At the BLYP level, lutetium-site tantalum in monoclinic lutetium pyrosilicate (Lu$_{2}$Si$_{2}$O$_{7}$) (C2/m, #12) (1 out of 6) (remark: doubtful: it includes the strain energy of another functional's geometry) shows a substitution energy E$_{sub}$ of 5.60 eV.
According to DFT-LDA, the (101) surface of AgAl6 (I4/mmm) (8.6 Å film) has a calculated band gap of 0.00 eV.
According to GGA-PBEsol, orthorhombic Zr$_{3}$AuC (Cmcm, #63) has an incompressibility of 154 GPa.
According to HSE, a (001) film of CaO2 (about 14 Å thick, with Sr for the outermost Ca) has a calculated band gap of 3.11 eV.
According to r²SCAN, the (010) surface of Ba5Ca (Amm2) (6.4 Å film) has a calculated band gap of 0.00 eV.
According to EAM (force field), Ag7AuAl6 (Amm2) has a highest zone-center phonon frequency of the computed cell of 238.0 cm-1.
According to r²SCAN, oxygen-site nitrogen in O3-lithium chromium oxide (1 out of 14) (remark: not the ground state) has a lattice constant a of 2.924 Å, a unit-cell edge length c of 14.24 Å, a mean dopant–neighbour distance over the 6 closest atoms of 2.086 Å and an atomic volume change ΔΩ/Ω$_{0}$ of 0.023 %.
At the SOGGA11 level, a neutral missing gallium atom in tetragonal V$_{2}$CoGa (P4/mmm, #123) (32-atom supercell) shows an electronic density of states near the Fermi level (within about 0.4 eV) of 1.265 states/eV per atom.